Task: estimate the r²SCAN molecular dynamics result for a recoiling B atom in BN (hexagonal BN structure, bonded to 3 N, 192-atom cell at 0 K, at r2SCAN+rVV10's lattice, kicked about 3° off [-1010], 3° from pointing at a bonded neighbour, on a line that passes 0.1 Å from the N atom 1.4 Å ahead, one trajectory after a recoil of 39.1 eV).
Answer: number of vacant B sites left 0.00, number of vacant N sites left 1, number of atoms left out of place (interstitial, shifted or on another element's site) 2, number of atoms that took a like atom's site 1 and final distance of the struck atom from its site 0.3 Å